Task: estimate the HSE06-D3(BJ)//r2SCAN+rVV10 result for the reaction O-H* + AlHMe2 → O-AlHMe* + CH4 (AlHMe2 = hydridodimethylaluminium) on amorphous SiO₂ with a methylated surface, used as a model of SiOCH, having 2.8 Si-CH₃ and 1.4 OH per square nanometer (simulation cell cross-section 1.45 nm²) (remark: r2SCAN+rVV10 missed its lab check on barriers; one patch of a glass that a learned potential made; the slab may have a lower form).
Answer: surface reaction barrier starting from the adsorbed state 0.54 eV and apparent activation energy relative to the separated reactants -0.62 eV